First-principles data

Q: What does BEEF-vdW give for Ag4TeSe3S2 [Cm] (remark: doubtful: it includes the strain energy of another functional's geometry)?
A: The energy relative to the composition-weighted average of Ag4TeSe5 and Ag4TeS5 in their I4/m forms is 2.376 meV per atom.